Calculations on anatase hafnium(IV) oxide (under uniaxial strain of +2% in the [001] direction, other dimensions fixed) with DFT (r2SCAN) yield a mean distance to the nearest neighbour of 2.059 Å, a shortest distance from Hf to its first shell of neighbours of 2.059 Å and a longest distance from Hf to its first shell of neighbours of 2.141 Å.

Calculations on Ru5Ni (P-6m2) (on the lattice of Ru5Pt) with DFT (r2SCAN) yield a mean distance to the nearest neighbour of 2.658 Å and a mean distance from the Ni site to its 12 nearest neighbours of 2.686 Å.

Calculations on InAlPAs (Pmc21) (on the lattice of InAlPSb) with DFT (r2SCAN) yield a mean distance to the nearest neighbour of 2.551 Å and a mean distance from the As site to its 4 nearest neighbours of 2.628 Å.

Calculations on InAl3SbAs3 (P3m1, #156) (+3% biaxial (10-10) strain at constant perpendicular cell length) with hybrid DFT (HSE06) yield a mean distance to the nearest neighbour of 2.555 Å, a shortest distance from Al to its first shell of neighbours of 2.519 Å and a longest distance from Al to its first shell of neighbours of 2.654 Å.

With DFT (r2SCAN), we obtain for InAlSb2 (C222, #21) (at the lattice parameters of InGaSb2) a mean distance to the nearest neighbour of 2.880 Å and a mean distance from the Al site to its 6 nearest neighbours of 2.934 Å.

With r²SCAN+rVV10, we obtain for orthorhombic stannous selenide (Pnma, #62) (shear strain of +4.5% between the [010] and [100] directions) a mean distance to the nearest neighbour of 2.751 Å, a shortest distance from Se to its first shell of neighbours of 2.751 Å and a longest distance from Se to its first shell of neighbours of 2.774 Å.

With DFT (r2SCAN), we obtain for CaIr2B2 (Fddd, #70) (at the lattice parameters of SrIr2B2) a mean distance to the nearest neighbour of 2.289 Å and a mean distance from the Ca site to its 24 nearest neighbours of 3.401 Å.

Calculations on RbWF6 (rubidium hexafluorotungstate(V)) (R-3, #148) (at the lattice parameters of RbCrF6) with DFT (r2SCAN) yield a mean distance to the nearest neighbour of 2.019 Å and a mean distance from the W site to its 6 nearest neighbours of 1.896 Å.

With DFT (r2SCAN), we obtain for BaMg2P2O8 (P-3, #147) (at the lattice parameters of SrMg2P2O8) a mean distance to the nearest neighbour of 1.661 Å and a mean distance from the Ba site to its 6 nearest neighbours of 2.680 Å.

Calculations on CoPb2 (I4/mcm, #140) (at the lattice parameters of CoSn2) with DFT (PBEsol) yield a mean distance to the nearest neighbour of 2.701 Å and a mean distance from the Pb site to its 15 nearest neighbours of 3.121 Å.

Calculations on ZrNbSn (I4/mmm, #139) (+3% biaxial (110) strain at constant perpendicular cell length) with DFT (r2SCAN) yield a mean distance to the nearest neighbour of 2.905 Å, a shortest distance from Sn to its first shell of neighbours of 2.927 Å and a longest distance from Sn to its first shell of neighbours of 3.061 Å.

With DFT (r2SCAN), we obtain for Y3PdAg2 (P4/mmm, #123) (at the lattice parameters of Y3PdZn2) a mean distance to the nearest neighbour of 3.049 Å and a mean distance from the Ag site to its 14 nearest neighbours of 3.286 Å.